Calculated properties

1. Pb2ZrTiO6 (lead zirconate titanate 50/50) (R3m, rhombohedral), copper interstitial (Cu_i): r²SCAN with HSE06 band edges (remark: further charges may be stable) trap level Et − Ev (3+/2+) 0.87 eV, trap depth Ec − Et (3+/2+) 3.02 eV, trap level Et − Ev (2+/+) 1.89 eV, trap depth Ec − Et (2+/+) 1.99 eV, trap level Et − Ev (+/-) 3.57 eV, trap depth Ec − Et (+/-) 0.31 eV
2. Ba3Bi2O7 (barium bismuth oxide) (I4/mmm, tetragonal), (1 0 3) surface, a half layer of O termination above BiO, O and Ba and, on the other side, a half layer of O termination above Ba: r²SCAN surface energy averaged over both terminations 0.72 J/m^2, average tensile surface stress (τ11 + τ22)/2 0.7 N/m
3. Si2ON2 (Cmc21), interstitial H, in the growth that favours it most: r²SCAN with HSE06 band edges defect formation energy with EF halfway between the VBM and CBM 2.19 eV
4. Bi3NbO7 (bismuth niobium oxide) (P-1, triclinic), (0 0 1) surface, a half layer of Bi termination above O, from the bulk band edges: HSE IP 7.20 eV
5. Ca2Ge (Pnma), Ca vacancy, site 4c at 0.02 0.25 0.18: r²SCAN with HSE06 band edges trap level Et − Ev (0/-) 0.01 eV, trap depth Ec − Et (0/-) 0.73 eV, trap level Et − Ev (-/2-) 0.04 eV, trap depth Ec − Et (-/2-) 0.70 eV
6. Ta0.75Ti2.25Ge (I-4, tetragonal), statistically disordered mixed crystal: r²SCAN mixing enthalpy ΔH_mix -16.3 meV per atom, interaction parameter Ω -0.116 eV per shared site, net spin magnetic moment per atom 0.00 μB/atom, D_calc 7.81 g/cm^3, (V − V_Vegard)/V_Vegard -0.4 %
7. LuYO3 (lutetium yttrium oxide) (C2, monoclinic), (1 1 0) surface, O termination above YO, O and Y2O, from the bulk band edges: r²SCAN IP 5.10 eV
8. β-trisilicon tetranitride, hydrogen interstitial (H_i), at the chemical potential limit most favorable to the defect: r²SCAN with HSE06 band edges formation energy in the +1 charge state with the Fermi level at the valence band maximum -0.67 eV, formation energy in the -1 charge state with the Fermi level at the valence band maximum 6.04 eV